GGA-PBEsol gives TiTa2NiSi4 in Pmm2, #25 (remark: without LO-TO splitting) a highest optical phonon frequency at Γ of 413 cm^-1.
r²SCAN+D4 predicts that CsBe4As3 in P4/mmm, #123 has a theoretical smallest direct gap of 1.129 eV.
MACE-MPA-0 (machine-learned potential) predicts that Sc3Ti5N8 in R-3m (+2% uniaxial strain along [1-100]) has a V/N of 10.4 Å^3/atom.
GGA-PBEsol predicts that PdAu5Ni4 in Cmmm has an aggregate compressional wave velocity VP of 4.048 km/s, a shear sound speed (polycrystalline) of 1.758 km/s and a θD from elastic constants of 244.5 K.